Q: What does r²SCAN give for Ge substituting for Al in MnAlF5 (Cmcm) (1 in 6) (remark: doubtful: two programs disagree under PBEsol)?
A: The substitutional energy is 7.6 eV.

Q: What does MACE-MPA-0 (machine-learned potential) give for Al substituting for Ga in Zr4GaSi (I422) (1 in 4)?
A: The substitutional energy is 0.4 eV.

Q: What does r²SCAN give for Hf replacing Sc (HfSc) (site 1 of 2) in Sc8CuC4 (P-1) (1 out of 16)?
A: The substitutional energy is -0.1 eV.

Task: estimate the r²SCAN result for Ba replacing Ca (BaCa) (14-fold site) in Ca2PdAu3In2 (P3m1) (1 out of 8).
Answer: substitutional energy 0.8 eV

Task: estimate the rVV10 result for Ta replacing Sn (TaSn) (site 4 of 4) in Sn4S6SeTe (P3m1) (1 out of 16).
Answer: substitutional energy -1.6 eV

Q: What does r²SCAN give for Zr replacing Hf (ZrHf) (site 4 of 4) in Hf7C3 (R-3m) (1 out of 28)?
A: The substitutional energy is 0.1 eV.

Q: What does SevenNet-l3i5 (machine-learned potential) give for Ga substituting for Ge in ZnInGeN3 (P21) (1 in 6)?
A: The substitutional energy is 0.3 eV.

Q: What does PBEsol give for Mn replacing W (MnW) (site 1 of 2) in MgW4Ir5 (P4/mmm) (1 out of 16)?
A: The substitutional energy is 0.2 eV.

Task: estimate the rev-vdW-DF2 result for Zr substituting for La in CaLaPd5P2 (P4/mmm) (1 in 4) (remark: doubtful: it includes the strain energy of another functional's geometry).
Answer: substitutional energy 1.8 eV

Task: estimate the SevenNet-l3i5 (machine-learned potential) result for F replacing O (FO) (next to 1 Cd and 3 Zn) in Mg2CdZnO4 (P3m1) (1 out of 16).
Answer: substitutional energy -0.6 eV

Task: estimate the SevenNet-l3i5 (machine-learned potential) result for substitutional Ge (GeFe) in fcc Fe (Fm-3m) (1 out of 27).
Answer: substitutional energy -1.2 eV

Task: estimate the PBEsol result for Sr replacing Na (SrNa) in KNa2Cu3P2 (R-3m) (1 out of 8).
Answer: substitutional energy -0.6 eV

Q: What does BLYP give for Al replacing Zn (AlZn) (5-fold site) in CaPdZn2Ge (C2) (1 out of 10) (remark: doubtful: it includes the strain energy of another functional's geometry)?
A: The substitutional energy is -0.3 eV.

Task: estimate the LDA result for P replacing As (PAs) in Si3As4 (P-43m) (1 out of 16) (remark: doubtful: it includes the strain energy of another functional's geometry).
Answer: substitutional energy -0.2 eV

Q: What does rMS-RPBEl give for Hf replacing Ta (HfTa) in ScTaRuIr (F-43m) (1 out of 8) (remark: doubtful: it includes the strain energy of another functional's geometry)?
A: The substitutional energy is -1.2 eV.

Task: estimate the PBEsol result for S replacing I (SI) (site 1 of 3) in CsBe2I5 (C2) (1 out of 20).
Answer: substitutional energy 1.4 eV

Task: estimate the r²SCAN result for Al replacing Rh (AlRh) in Rh3Bi2S2 (R-3m) (1 out of 12).
Answer: substitutional energy 0.1 eV

Q: What does PBEsol give for Pd replacing Ir (PdIr) (next to 12 Ir) in Ir3Co (P-6m2) (1 out of 27)?
A: The substitutional energy is 0.3 eV.

Task: estimate the SevenNet-0 (machine-learned potential) result for vanadium replacing Nb in NbReS4 (P-1) (1 out of 6) (remark: doubtful: it includes the strain energy of another functional's geometry).
Answer: substitutional energy 0.1 eV

Q: What does r²SCAN+rVV10 give for Hf replacing Sc (HfSc) in Sc2FeCo3 (R-3m) (1 out of 8)?
A: The substitutional energy is 0.0 eV.

Task: estimate the r²SCAN+SOC result for In replacing Cu (InCu) (site 3 of 3) in η2-AlCu (C2/m) (1 out of 15) (remark: doubtful: it includes the strain energy of another functional's geometry).
Answer: substitutional energy 2.2 eV

Task: estimate the r²SCAN+rVV10 result for Ag substituting for Zn in wurtzite ZnTe (P63mc) (1 in 18).
Answer: substitutional energy 1.5 eV

Q: What does r²SCAN+SOC give for Ag replacing Au (AgAu) in YAu4 (C2/m) (1 out of 24) (remark: doubtful: it includes the strain energy of another functional's geometry)?
A: The substitutional energy is 0.3 eV.

Task: estimate the HSE06 result for Re replacing Ta (ReTa) in M-GdTaO4 (1 out of 4) (remark: doubtful: it includes the strain energy of another functional's geometry).
Answer: substitutional energy 5.8 eV